Relaxed structures from a DFT study of interstitial Ge near the interface of HfO2/SiO2 on Si0.75Ge0.25(001) strained to Si

They can include metastable forms and reference structures, such as a clean host or a free molecule. Learned potentials proposed many of the starting structures, and made any amorphous part.

A periodic cell (Ge23H4Hf33O130Si100, charge +2), relaxed in r2SCAN:
290
Lattice="10.8885 0 0 0 10.8885 0 1.0626 -0.3853 38.1647" pbc="T T T"
O 2.845 2.768 0.114
Si 4.047 3.87 0.191
O 8.29 8.165 0.16
Si 9.472 9.281 0.165
Si 4.069 9.405 0.249
Si 1.586 1.758 0.3
Si 1.997 7.064 0.253
Si 7.501 1.813 0.447
Si 7.199 6.989 0.372
Si 9.143 3.586 0.453
Ge 2.821 0.065 1.514
Si 0.235 8.139 1.46
Si 8.519 0.07 1.602
Si 5.682 2.786 1.582
Si 3.069 5.514 1.602
Ge 5.578 8.187 1.605
Ge 0.062 2.769 1.739
Ge 8.304 5.401 1.705
Si 4.282 1.394 2.904
Si 9.811 6.795 2.933
Si 1.5 9.532 2.924
Ge 7.033 9.612 2.929
Ge 1.551 4.232 2.962
Si 9.769 1.3 3.141
Si 6.907 4.114 3.101
Si 4.335 6.799 3.074
Si 5.616 0.049 4.321
Ge 2.922 2.756 4.321
Si 2.858 8.158 4.294
Ge 8.402 8.159 4.32
Si 0.251 -0.041 4.439
Si 8.393 2.777 4.363
Si 0.202 5.518 4.415
Si 5.648 5.482 4.497
Si 1.542 1.418 5.747
Si 7.026 1.424 5.699
Si 4.249 9.491 5.699
Si 9.759 9.5 5.743
Si 4.229 4.131 5.753
Si 9.743 4.125 5.784
Si 7.057 6.823 5.802
Si 1.557 6.851 5.756
Ge 8.438 0.008 7.142
Si 5.644 0.035 7.189
Ge 2.87 0.05 7.177
Si 0.203 2.752 7.159
Ge 5.615 2.809 7.152
Ge 2.902 5.491 7.165
Si 8.409 5.483 7.175
Si 5.662 8.145 7.168
Ge 11.059 8.14 7.171
Si 9.759 1.398 8.566
Si 1.532 4.124 8.557
Ge 7.027 4.145 8.588
Si 4.306 6.811 8.575
Si 9.732 6.787 8.615
Ge 1.521 9.518 8.613
Si 7.063 9.487 8.61
Si 4.26 1.445 8.655
Si 5.696 0.03 9.99
Si 11.028 0.006 9.957
Ge 8.367 2.707 9.987
Si 2.898 2.864 9.978
Si 11.095 5.447 9.976
Si 5.632 5.476 9.981
Si 8.416 8.135 10.021
Ge 2.961 8.16 9.995
Si 1.549 1.397 11.175
Si 9.707 4.12 11.324
Si 6.983 6.822 11.339
Si 4.363 9.552 11.325
Si 7.015 1.356 11.44
Si 4.315 4.135 11.413
Si 1.557 6.797 11.364
Si 9.702 9.552 11.411
Ge 2.965 0.115 12.545
Ge 11.053 2.662 12.588
Ge 8.337 5.469 12.743
Si 11.104 8.176 12.722
Si 8.329 -0.029 12.845
Si 5.657 2.733 12.803
Si 2.97 5.542 12.752
Ge 5.688 8.196 12.791
Ge 1.56 4.073 13.924
Si 1.655 9.594 13.904
Si 4.288 1.331 14.119
Si 9.766 1.315 14.101
Si 9.748 6.849 14.118
Si 6.981 4.097 14.205
Si 4.234 6.92 14.223
Ge 7.03 9.524 14.4
Si 0.541 0.163 15.333
Si 2.636 2.503 15.273
Si 10.921 5.211 15.282
Si 8.707 2.956 15.368
Si 3.256 8.772 15.399
Si 5.826 5.754 15.489
Si 5.052 10.421 15.451
O 1.563 1.367 15.747
Si 8.255 7.828 15.668
O 9.814 4.096 15.809
O 7.063 6.743 15.884
H 0.816 5.823 16.372
O 3.056 3.312 16.6
O 8.171 2.168 16.682
O 11.179 10.219 16.715
H 5.307 -0.02 16.848
O 2.457 8.632 16.841
O 5.087 5.424 16.891
O 8.898 8.072 17.144
Si 1.262 9.348 17.718
O 6.465 3.558 17.996
O 10.022 5.893 18.147
Si 7.838 2.712 18.186
Si 2.58 3.375 18.157
O 1.054 3.968 18.235
Si 5.306 4.648 18.298
Si 9.777 7.476 18.397
O 11.21 8.228 18.395
O 9.213 3.459 18.649
O 2.676 1.887 18.742
O 3.819 4.214 18.809
Si 10.489 4.48 18.831
O 1.958 10.263 18.84
O 7.396 1.51 19.137
O 5.958 5.565 19.45
Si 2.061 0.752 19.706
O 8.983 7.715 19.802
O 0.558 1.271 20.048
O 6.652 10.06 20.134
Si 7.514 0.535 20.418
O 10.717 4.739 20.389
O 9.117 0.263 20.557
O 2.928 0.556 21.04
Si 6.386 5.183 20.976
Si 10.371 1.027 21.21
O 7.828 4.516 21.224
Si 9.184 7.985 21.401
Hf 5.986 8.799 21.485
O 5.277 4.15 21.586
O 6.385 6.658 21.666
O 10.366 8.945 21.717
O 7.074 1.192 21.813
O 3.242 5.743 21.814
O 10.014 2.412 22.049
Hf 9.703 4.454 22.008
O 4.136 8.216 22.022
O 9.31 6.574 22.246
O 7.851 8.575 22.223
O 2.849 3.124 22.317
Si 3.881 4.352 22.347
O 1.538 7.684 22.298
O 11.012 0.267 22.49
Si 3.002 7.172 22.519
O 5.368 10.277 22.737
Hf 3.147 1.021 22.96
O 11.285 4.806 23.3
Hf 0.682 9.22 23.274
O 2.569 9.941 23.443
Hf 7.571 6.636 23.503
Hf 6.569 0.837 23.704
O 4.898 1.954 23.747
O 1.576 1.8 23.882
O 3.829 4.589 24.003
O 6.461 5.002 23.97
Hf 10.421 1.525 24.116
O 8.851 4.852 24.102
O 8.397 1.974 24.161
O 3.335 7.197 24.195
O 5.866 7.611 24.19
Hf 1.836 3.815 24.326
Hf 4.421 9.184 24.286
O 11.453 7.813 24.809
Hf 10.421 6.019 24.891
O 8.725 7.444 24.948
O 10.624 10.586 24.886
O 6.205 10.134 25.049
Hf 5.026 5.913 25.134
O 3.702 0.328 25.205
Hf 7.491 3.596 25.166
O 10.987 3.064 25.408
O 1.37 5.466 25.622
O 6.572 1.657 25.708
Hf 4.532 2.192 25.881
O 2.704 2.997 26.05
O 5.576 4.002 26.081
Hf 2.143 7.304 26.159
O 3.702 8.76 26.184
O 6.69 6.257 26.471
O 3.748 6.012 26.66
O 8.589 9.755 26.677
O 9.777 5.976 26.764
Hf 6.805 -0.264 26.914
Hf 8.284 7.573 26.939
Hf 10.507 10.407 26.937
O 1.44 0.763 27.002
O 1.264 9.105 27.018
O 7.983 3.741 27.06
Hf 3.004 10.463 27.052
O 9.909 1.44 27.178
Hf 0.922 2.703 27.302
O 4.675 0.874 27.506
O 6.486 8.791 27.709
Hf 6.494 4.901 28.039
O 1.924 6.883 28.221
O 9.959 7.926 28.174
O 7.253 1.111 28.348
O 10.375 3.894 28.358
Hf 8.861 2.477 28.523
O 2.226 3.771 28.471
O 4.888 3.644 28.597
Hf 3.361 5.455 28.636
O 8.008 6.153 28.701
Hf 9.94 5.837 28.896
O 5.207 6.367 29
O 2.753 9.699 29.011
O 10.604 10.317 29.024
Hf 0.82 8.496 29.12
Hf 5.582 1.861 29.345
O 0.908 1.848 29.504
Hf 5.755 8.304 29.535
O 7.279 3.449 29.553
O 5.389 10.452 29.802
O 3.717 1.484 30.056
Hf 2.343 2.947 30.345
O 11.049 6.923 30.272
O 9.256 1.861 30.428
O 2.889 5.097 30.531
O 7.372 8.186 30.519
Hf 10.882 0.472 30.729
Hf 3.587 10.337 30.659
O 9.517 4.644 30.892
O 4.387 8.443 31.041
O 0.913 9.345 31.034
O 5.841 2.475 31.39
Hf 7.912 3.219 31.532
O 1.933 0.839 31.757
O 1.042 3.671 31.803
Si 10.562 4.485 32.102
Si 7.694 8.392 32.085
O 3.488 3.364 32.221
O 7.061 4.906 32.224
Hf 11.144 7.847 32.265
O 9.868 0.071 32.43
O 2.374 7.196 32.412
O 9.153 7.834 32.373
O 7.439 9.94 32.462
Hf 2.495 5.167 32.589
Si 4.818 2.582 32.654
O 7.797 1.698 32.803
O 11.214 5.795 32.775
O 6.482 7.575 32.903
O 3.207 9.822 32.855
Si 8.394 0.229 33.062
Si 2.738 0.457 33.136
O 4.247 1.111 33.067
O 4.707 5.923 33.091
Hf 4.042 7.935 33.088
O 9.749 3.567 33.212
Si 6.355 5.922 33.224
O 5.427 3.309 33.991
O 11.202 8.695 34.077
O 1.914 0.764 34.462
O 2.41 5.165 34.569
O 7.168 5.824 34.648
O 8.252 0.039 34.695
Si 9.964 3.418 34.857
O 3.406 7.588 34.971
O 11.489 2.873 35.226
O 8.784 2.49 35.434
O 9.623 4.892 35.426
O 9.253 7.452 35.41
O 3.474 2.532 35.507
Si 5.1 2.782 35.502
Si 10.756 8.114 35.493
Si 1.94 1.953 35.561
Si 8.476 6.042 35.584
Si 2.427 6.426 35.566
Si 7.791 1.222 35.681
O 6.179 1.554 35.67
O 11.817 6.966 35.913
O 5.437 3.779 36.769
O 10.799 9.205 36.751
O 1.841 1.265 37.042
O 2.849 5.846 37.05
O 7.859 5.975 37.103
O 8.1 0.751 37.203
H 5.796 9.596 37.22
H 10.735 3.666 37.326
O 4.01 7.927 37.967

A periodic cell (Ge23H4Hf33O130Si100), relaxed in r2SCAN:
290
Lattice="10.8885 0 0 0 10.8885 0 1.0626 -0.3853 38.1647" pbc="T T T"
O 2.827 2.827 0.015
Si 3.998 3.971 0.142
O 8.222 8.197 0.081
Si 9.396 9.321 0.157
Si 4.033 9.421 0.245
Si 1.582 1.807 0.284
Si 1.931 7.112 0.276
Si 7.168 7.001 0.381
Si 7.473 1.875 0.452
Si 9.141 3.622 0.467
Si 0.153 8.191 1.446
Ge 2.81 0.118 1.49
Si 5.667 2.958 1.489
Si 8.456 0.105 1.607
Si 3.007 5.552 1.609
Ge 5.541 8.197 1.599
Ge 0.053 2.782 1.748
Ge 8.301 5.438 1.728
Si 4.27 1.577 2.758
Si 1.447 9.561 2.874
Ge 6.954 9.66 2.932
Ge 1.5 4.274 2.983
Si 9.763 6.86 2.976
Si 9.723 1.325 3.148
Si 6.904 4.143 3.129
Si 4.311 6.809 3.076
Si 5.548 0.262 4.149
Si 2.78 8.151 4.232
Ge 2.918 2.812 4.309
Si 0.222 -0.028 4.424
Si 8.303 2.716 4.433
Si 0.153 5.547 4.445
Ge 8.335 8.22 4.369
Si 5.63 5.511 4.522
Si 3.954 9.867 5.224
Si 1.52 1.448 5.71
Si 6.931 1.312 5.767
Si 4.264 4.115 5.787
Si 9.712 4.1 5.788
Si 1.564 6.846 5.773
Si 9.755 9.522 5.774
Si 7.048 6.819 5.866
Si 5.325 10.09 6.975
Ge 5.625 2.725 7.147
Ge 8.386 -0.028 7.167
Ge 2.839 0.116 7.162
Si 0.202 2.752 7.157
Ge 2.93 5.481 7.182
Si 8.417 5.46 7.199
Ge 11.058 8.121 7.176
Si 5.903 7.936 7.557
Si 4.385 1.311 8.584
Si 9.78 1.348 8.554
Si 1.597 4.064 8.569
Ge 7.018 4.094 8.573
Si 9.774 6.747 8.637
Ge 1.562 9.491 8.576
Si 4.322 6.704 8.697
Si 7.23 9.439 8.756
Si 3.025 2.756 9.924
Si 5.78 -0.022 9.967
Si 11.087 -0.026 9.956
Ge 8.393 2.669 9.979
Si 11.157 5.403 9.975
Ge 2.995 8.153 10.015
Si 5.675 5.385 10.053
Si 8.558 8.118 10.111
Si 1.62 1.37 11.161
Si 9.748 4.08 11.312
Si 7.05 6.79 11.347
Si 4.434 9.541 11.323
Si 4.362 4.038 11.448
Si 1.61 6.763 11.379
Si 7.061 1.298 11.452
Si 9.831 9.515 11.48
Ge 3.025 0.082 12.553
Ge 11.104 2.62 12.569
Ge 8.394 5.433 12.748
Si 5.722 2.669 12.837
Si 3.032 5.491 12.753
Si 11.201 8.135 12.785
Ge 5.732 8.16 12.786
Si 8.403 -0.062 12.856
Ge 1.604 4.03 13.918
Si 1.747 9.559 13.944
Si 9.831 1.285 14.111
Si 9.803 6.805 14.138
Si 4.348 1.282 14.15
Si 7.044 4.06 14.212
Si 4.288 6.882 14.226
Ge 7.085 9.487 14.391
Si 0.607 0.135 15.34
Si 2.685 2.466 15.272
Si 10.975 5.165 15.288
Si 8.77 2.929 15.369
Si 3.335 8.734 15.434
Si 5.887 5.723 15.479
Si 5.124 10.378 15.479
Si 8.296 7.796 15.661
O 1.619 1.339 15.796
O 9.876 4.055 15.863
O 7.11 6.71 15.934
H 0.871 5.771 16.385
O 3.09 3.293 16.609
O 8.214 2.155 16.699
O 11.233 10.195 16.738
H 5.389 -0.069 16.879
O 5.131 5.384 16.886
O 2.524 8.6 16.89
O 8.936 8.063 17.154
Si 1.312 9.318 17.723
O 6.497 3.533 18.057
Si 7.877 2.693 18.186
Si 2.614 3.356 18.152
O 10.049 5.879 18.173
O 1.088 3.945 18.27
Si 5.331 4.629 18.291
Si 9.813 7.468 18.389
O 11.252 8.208 18.423
O 9.241 3.441 18.694
O 2.706 1.873 18.763
O 3.848 4.195 18.822
Si 10.519 4.464 18.833
O 1.983 10.234 18.876
O 7.446 1.481 19.139
O 5.963 5.561 19.456
Si 2.078 0.736 19.704
O 9.016 7.708 19.809
O 0.573 1.261 20.053
O 6.669 10.051 20.148
Si 7.534 0.525 20.423
O 10.738 4.729 20.402
O 9.132 0.242 20.603
Si 6.382 5.176 20.974
O 2.933 0.556 21.057
Si 10.393 1.021 21.216
O 7.825 4.52 21.254
Si 9.194 7.976 21.401
Hf 5.99 8.786 21.478
O 5.274 4.145 21.597
O 6.373 6.649 21.675
O 7.077 1.191 21.813
O 3.24 5.745 21.822
O 10.354 8.951 21.757
Hf 9.711 4.451 21.997
O 4.134 8.219 22.035
O 10.027 2.404 22.06
O 7.849 8.554 22.221
O 2.838 3.13 22.328
Si 3.876 4.352 22.35
O 9.322 6.569 22.258
O 1.536 7.686 22.31
O 11.05 0.274 22.499
Si 3 7.174 22.525
O 5.384 10.265 22.737
Hf 3.136 1.025 22.964
O 11.281 4.808 23.309
Hf 0.684 9.225 23.288
Hf 7.571 6.626 23.495
O 2.576 9.94 23.456
Hf 6.567 0.839 23.697
O 4.895 1.953 23.741
O 1.576 1.808 23.903
O 3.827 4.588 24.008
O 6.455 4.999 23.975
Hf 10.422 1.531 24.117
O 8.847 4.854 24.114
O 8.395 1.974 24.164
O 3.334 7.196 24.202
O 5.866 7.609 24.193
Hf 1.832 3.822 24.335
Hf 4.426 9.182 24.283
O 11.449 7.82 24.82
Hf 10.415 6.027 24.892
O 8.716 7.449 24.945
O 10.614 10.59 24.888
Hf 5.023 5.917 25.136
O 6.199 10.14 25.053
O 3.697 0.338 25.209
Hf 7.488 3.598 25.165
O 10.98 3.069 25.413
O 1.364 5.473 25.629
O 6.566 1.664 25.706
Hf 4.527 2.198 25.876
O 2.701 3.005 26.06
O 5.573 4.007 26.085
Hf 2.141 7.312 26.166
O 3.697 8.77 26.185
O 6.679 6.27 26.472
O 3.745 6.018 26.662
O 8.578 9.766 26.676
O 9.77 5.99 26.764
Hf 6.796 -0.25 26.916
Hf 8.276 7.584 26.937
Hf 10.497 10.413 26.942
O 1.429 0.77 26.996
O 1.26 9.116 27.02
O 7.978 3.756 27.057
Hf 2.995 10.472 27.052
O 9.897 1.447 27.179
Hf 0.914 2.709 27.309
O 4.669 0.886 27.503
O 6.47 8.808 27.708
Hf 6.487 4.913 28.039
O 1.928 6.902 28.224
O 9.953 7.945 28.167
O 7.243 1.128 28.347
O 10.367 3.908 28.351
Hf 8.853 2.492 28.524
O 2.212 3.788 28.47
O 4.876 3.667 28.596
Hf 3.357 5.464 28.644
O 7.999 6.173 28.695
Hf 9.93 5.849 28.898
O 5.201 6.382 29
O 2.743 9.722 29.016
O 10.59 10.332 29.024
Hf 0.81 8.509 29.126
Hf 5.568 1.878 29.344
O 0.891 1.861 29.49
O 7.271 3.469 29.544
Hf 5.734 8.322 29.535
O 5.383 10.482 29.806
O 3.698 1.506 30.038
Hf 2.321 2.964 30.346
O 11.043 6.934 30.26
O 9.249 1.885 30.423
O 2.876 5.109 30.53
O 7.351 8.201 30.512
Hf 10.864 0.488 30.734
Hf 3.581 10.363 30.665
O 9.501 4.674 30.867
O 4.369 8.467 31.033
O 0.882 9.361 31.034
O 5.812 2.509 31.368
Hf 7.892 3.247 31.534
O 1.911 0.857 31.741
O 1.012 3.688 31.79
Si 10.536 4.507 32.086
Si 7.673 8.4 32.081
O 3.454 3.372 32.215
O 7.034 4.935 32.202
O 9.132 7.835 32.347
Hf 11.125 7.865 32.28
O 9.838 0.097 32.425
O 2.353 7.21 32.401
O 7.423 9.948 32.454
Si 4.792 2.597 32.639
Hf 2.472 5.182 32.602
O 7.756 1.705 32.761
O 11.194 5.811 32.764
O 3.173 9.835 32.841
O 6.457 7.589 32.894
O 4.228 1.11 33.013
Si 8.361 0.249 33.061
Si 2.711 0.474 33.128
O 4.68 5.94 33.08
Hf 4.014 7.95 33.099
O 9.701 3.592 33.177
Si 6.33 5.935 33.223
O 5.409 3.327 33.958
O 11.151 8.732 34.063
O 1.883 0.782 34.442
O 2.388 5.202 34.566
O 7.139 5.834 34.638
O 8.196 0.078 34.685
Si 9.929 3.445 34.838
O 3.371 7.613 34.957
O 11.455 2.894 35.165
O 8.733 2.525 35.379
O 3.436 2.565 35.424
O 9.601 4.925 35.381
O 9.207 7.475 35.369
Si 1.907 1.982 35.544
Si 5.059 2.834 35.486
Si 10.702 8.152 35.492
Si 8.445 6.062 35.589
Si 2.387 6.457 35.582
Si 7.749 1.262 35.688
O 6.139 1.607 35.665
O 11.77 6.996 35.864
O 5.365 3.882 36.696
O 10.746 9.242 36.727
O 1.815 1.315 37.016
O 2.792 5.89 37.055
O 7.842 5.97 37.096
O 8.091 0.802 37.19
H 5.763 9.575 37.195
H 10.707 3.69 37.32
O 3.948 7.964 37.954

A periodic cell (Ge23H4Hf33O130Si100), relaxed in r2SCAN:
290
Lattice="10.8885 0 0 0 10.8885 0 1.0626 -0.3853 38.1647" pbc="T T T"
O 2.829 2.782 0.046
O 8.335 8.125 0.12
Si 4.033 3.883 0.186
Si 9.493 9.271 0.191
Si 4.086 9.356 0.212
Si 1.582 1.754 0.274
Si 1.993 7.06 0.267
Si 7.221 6.98 0.4
Si 7.519 1.812 0.451
Si 9.154 3.583 0.465
Ge 2.813 0.039 1.413
Si 0.278 8.175 1.502
Si 8.519 0.06 1.604
Si 5.713 2.837 1.551
Si 3.072 5.519 1.61
Ge 5.587 8.173 1.615
Ge 0.063 2.739 1.743
Ge 8.322 5.393 1.74
Si 4.313 1.369 2.757
Ge 1.496 4.274 2.925
Ge 7.055 9.587 2.941
Si 9.836 6.807 2.952
Si 1.576 9.561 2.988
Si 6.932 4.096 3.147
Si 4.347 6.784 3.094
Si 9.753 1.293 3.161
Si 5.761 0.024 4.445
Si 8.365 2.717 4.437
Ge 2.889 2.898 4.374
Si 0.202 5.525 4.444
Si 2.951 8.166 4.375
Ge 8.428 8.156 4.351
Si 0.245 -0.017 4.471
Si 5.668 5.482 4.519
Ge 3.477 0.54 4.858
Si 7.053 1.371 5.816
Si 4.285 4.141 5.825
Si 9.73 4.117 5.796
Si 1.587 6.849 5.769
Si 7.079 6.812 5.838
Si 4.37 9.366 5.847
Si 9.762 9.521 5.784
Si 1.434 1.428 5.892
Si 2.984 0.046 7.224
Ge 8.416 -0.001 7.187
Ge 5.615 2.697 7.152
Ge 2.924 5.502 7.199
Si 8.419 5.471 7.199
Ge 11.085 8.146 7.179
Si 11.03 2.811 7.262
Si 5.748 8.106 7.267
Si 4.311 1.376 8.627
Si 9.743 1.371 8.608
Si 1.566 4.131 8.6
Ge 6.998 4.108 8.561
Si 4.332 6.798 8.618
Si 9.741 6.803 8.619
Si 7.051 9.54 8.61
Ge 1.573 9.553 8.586
Si 2.964 2.795 9.939
Si 5.708 0.029 9.966
Si 11.057 -0.001 9.965
Ge 8.351 2.703 9.999
Si 5.652 5.449 9.996
Si 11.109 5.465 9.989
Ge 2.978 8.172 10.003
Si 8.392 8.183 9.985
Si 1.576 1.395 11.175
Si 9.714 4.116 11.315
Si 7.004 6.829 11.322
Si 4.39 9.564 11.322
Si 7.005 1.339 11.443
Si 4.322 4.103 11.405
Si 1.574 6.81 11.374
Si 9.714 9.543 11.401
Ge 2.982 0.109 12.551
Ge 11.067 2.657 12.576
Si 2.987 5.528 12.742
Ge 8.35 5.475 12.729
Si 11.114 8.184 12.73
Si 8.346 -0.027 12.839
Si 5.666 2.721 12.813
Ge 5.697 8.19 12.78
Ge 1.571 4.067 13.92
Si 1.665 9.6 13.916
Si 4.3 1.324 14.135
Si 9.779 1.317 14.099
Si 9.757 6.846 14.118
Si 6.996 4.102 14.195
Si 4.247 6.911 14.215
Ge 7.042 9.521 14.387
Si 0.554 0.175 15.336
Si 2.644 2.498 15.269
Si 10.931 5.207 15.271
Si 8.722 2.967 15.353
Si 3.268 8.762 15.394
Si 5.847 5.757 15.476
Si 5.066 10.407 15.452
Si 8.258 7.829 15.656
O 1.57 1.377 15.793
O 9.829 4.096 15.839
O 7.07 6.745 15.927
H 0.817 5.816 16.374
O 3.071 3.312 16.607
O 8.177 2.189 16.685
O 11.189 10.232 16.735
H 5.311 -0.058 16.861
O 5.105 5.408 16.888
O 2.474 8.629 16.859
O 8.904 8.08 17.149
Si 1.275 9.349 17.709
Si 2.594 3.378 18.149
O 6.47 3.552 18.062
Si 7.853 2.715 18.18
O 10.029 5.901 18.173
O 1.065 3.963 18.258
Si 5.308 4.653 18.293
Si 9.786 7.49 18.384
O 11.22 8.239 18.415
O 9.22 3.462 18.681
O 2.692 1.896 18.763
O 3.824 4.222 18.822
Si 10.499 4.483 18.826
O 1.963 10.257 18.858
O 7.433 1.5 19.135
O 5.947 5.582 19.457
Si 2.066 0.752 19.698
O 8.993 7.724 19.808
O 0.564 1.277 20.054
O 6.662 10.064 20.145
Si 7.526 0.54 20.417
O 10.726 4.738 20.396
O 9.123 0.255 20.595
O 2.925 0.562 21.048
Si 6.379 5.188 20.97
Si 10.384 1.03 21.215
O 7.822 4.529 21.244
Si 9.187 7.986 21.399
Hf 5.99 8.795 21.475
O 5.275 4.153 21.594
O 6.375 6.658 21.677
O 7.072 1.201 21.811
O 3.24 5.751 21.82
O 10.355 8.953 21.75
Hf 9.707 4.458 21.995
O 4.137 8.224 22.038
O 10.021 2.412 22.061
O 7.847 8.568 22.224
O 2.842 3.133 22.325
Si 3.877 4.358 22.347
O 9.317 6.577 22.255
O 1.538 7.691 22.308
O 11.037 0.277 22.496
Si 3.001 7.179 22.525
O 5.38 10.272 22.736
Hf 3.14 1.027 22.955
O 11.282 4.81 23.306
Hf 0.684 9.229 23.285
Hf 7.571 6.632 23.498
O 2.575 9.946 23.452
Hf 6.569 0.842 23.697
O 4.896 1.955 23.743
O 1.579 1.808 23.895
O 3.828 4.594 24.005
O 6.458 5.002 23.974
Hf 10.423 1.533 24.116
O 8.848 4.858 24.113
O 8.397 1.976 24.164
O 3.334 7.2 24.202
O 5.867 7.61 24.2
Hf 1.835 3.822 24.33
Hf 4.427 9.186 24.284
O 11.452 7.822 24.818
Hf 10.419 6.028 24.89
O 8.72 7.45 24.947
O 10.621 10.592 24.888
Hf 5.026 5.916 25.137
O 6.207 10.139 25.051
O 3.704 0.333 25.212
Hf 7.491 3.6 25.166
O 10.986 3.068 25.413
O 1.368 5.474 25.625
O 6.57 1.663 25.706
Hf 4.532 2.194 25.878
O 2.706 3.004 26.054
O 5.576 4.005 26.083
Hf 2.144 7.311 26.164
O 3.703 8.767 26.186
O 6.688 6.264 26.473
O 3.748 6.016 26.661
O 8.587 9.763 26.679
O 9.777 5.987 26.764
Hf 6.803 -0.254 26.916
Hf 8.283 7.58 26.939
Hf 10.506 10.411 26.942
O 1.44 0.767 26.997
O 1.267 9.112 27.022
O 7.984 3.75 27.058
Hf 3.005 10.467 27.057
O 9.909 1.444 27.182
Hf 0.924 2.707 27.308
O 4.679 0.879 27.506
O 6.48 8.803 27.71
Hf 6.496 4.908 28.04
O 1.933 6.896 28.224
O 9.959 7.939 28.173
O 7.254 1.124 28.347
O 10.377 3.905 28.351
Hf 8.864 2.488 28.527
O 2.226 3.782 28.469
O 4.889 3.657 28.597
Hf 3.364 5.462 28.642
O 8.007 6.165 28.697
Hf 9.94 5.845 28.901
O 5.209 6.375 28.999
O 2.754 9.713 29.019
O 10.603 10.326 29.024
Hf 0.819 8.503 29.129
Hf 5.583 1.873 29.349
O 0.907 1.857 29.49
O 7.283 3.463 29.55
Hf 5.748 8.314 29.539
O 5.397 10.471 29.807
O 3.715 1.497 30.041
Hf 2.339 2.956 30.345
O 11.054 6.927 30.264
O 9.264 1.878 30.423
O 2.892 5.1 30.529
O 7.365 8.186 30.516
Hf 10.882 0.482 30.732
Hf 3.596 10.352 30.668
O 9.515 4.666 30.87
O 4.384 8.457 31.039
O 0.897 9.352 31.037
O 5.83 2.503 31.378
Hf 7.908 3.239 31.54
O 1.931 0.845 31.739
O 1.028 3.678 31.789
Si 10.552 4.498 32.088
Si 7.689 8.392 32.084
O 3.473 3.364 32.219
O 7.057 4.925 32.221
Hf 11.142 7.859 32.288
O 9.859 0.086 32.421
O 2.368 7.201 32.405
O 9.149 7.83 32.354
O 7.44 9.941 32.447
Hf 2.487 5.172 32.599
Si 4.81 2.591 32.65
O 7.779 1.695 32.766
O 11.21 5.801 32.766
O 3.19 9.826 32.849
O 6.476 7.583 32.903
O 4.246 1.103 33.02
Si 8.384 0.236 33.058
Si 2.73 0.466 33.129
O 4.701 5.932 33.083
Hf 4.028 7.938 33.109
O 9.717 3.582 33.179
Si 6.35 5.93 33.235
O 5.425 3.313 33.977
O 11.174 8.716 34.077
O 1.897 0.784 34.437
O 2.414 5.167 34.561
O 8.234 0.055 34.681
O 7.153 5.835 34.654
Si 9.943 3.434 34.841
O 3.384 7.581 34.963
O 11.475 2.894 35.163
O 3.462 2.544 35.446
O 8.757 2.502 35.387
O 9.609 4.911 35.385
O 9.23 7.469 35.386
Si 1.923 1.979 35.542
Si 5.089 2.796 35.502
Si 10.734 8.127 35.505
O 6.164 1.561 35.648
Si 8.463 6.057 35.602
Si 2.405 6.417 35.583
Si 7.777 1.233 35.686
O 11.785 6.949 35.853
O 5.422 3.801 36.745
O 10.814 9.198 36.755
O 1.81 1.308 37.009
O 2.796 5.837 37.056
O 7.871 5.969 37.112
O 8.106 0.767 37.188
H 5.833 9.522 37.178
H 10.714 3.653 37.317
O 4.055 7.855 37.899
